Calculated properties

Calculations on Y2Zn3 [Cmcm] with r2SCAN yield a normalized volume derivative of the magnetic moment, (V/M)(dM/dV) of -0.44 and a bulk modulus B of 66.8 GPa.
Calculations on C14H8I2N4 [P2_1/c] with r2SCAN+rVV10 yield an electron band mass of 5.40 m0.
Calculations on AgBi2Ni [P-3m1] with r2SCAN yield a ρλ along the worst axis of 25.6 ×10⁻¹⁶ Ω m².
With r2SCAN, we obtain for AgSc2Si2 [P4/mbm] a nearest-neighbour Si–Si distance of 2.34 Å, a shortest Ag–Si bond length of 2.64 Å and a shortest Sc–Si bond length of 2.77 Å.
With r2SCAN+U, we obtain for LiMnO4Pb [Imma] an average Bader charge of Li of 0.91 e, an average Bader charge of Pb of 2.09 e, an average Bader charge of Mn of 1.80 e and an average Bader charge of O of -1.20 e.
Calculations on NbO4Pu [C2/c] with r2SCAN+U yield an occupation n_6d per Pu atom of 1.1, a centre of gravity of the occupied Pu 6d states with respect to the top of the valence band of -5.36 eV, an occupation n_5f per Pu atom of 5.2, a centre of gravity of the occupied Pu 5f states with respect to the top of the valence band of -0.71 eV, an occupation n_4d per Nb atom of 2.6 and a centre of gravity of the occupied Nb 4d states with respect to the top of the valence band of -5.82 eV.
Calculations on HfNiRhZr [F-43m] with r2SCAN (remark: metallic, and in good metals electrons carry most of the heat) yield a B/G of 4.47, a longitudinal sound velocity v_L of 4.49 km/s, a transverse sound velocity of 1.86 km/s, a mean sound velocity v_m of 2.11 km/s, a characteristic Debye temperature Θ of 245 K and a minimum phonon thermal conductivity of 0.70 W/m·K.
With r2SCAN+U, we obtain for CrO6RhSb [P4_2nm] an electron effective mass in the ab plane of 4.7 m0 and an electron mass parallel to the c-axis of 9.6 m0.
Calculations on AlBTa4 [P4/mcc] with r2SCAN yield an average interband ε₂ between 800 and 2500 nm of 28.
With r2SCAN, we obtain for CrNbPd14 [P4/mmm] a largest magnetic moment from the spin density integrated over an atomic sphere of 3.29 Bohr magnetons.
With r2SCAN, we obtain for YGaAl2 [Cmcm] a mean atomic volume of 20.5 Å^3/atom.
With r2SCAN, we obtain for F6HfSr [Cmme] an electron band mass of 9.00 m0.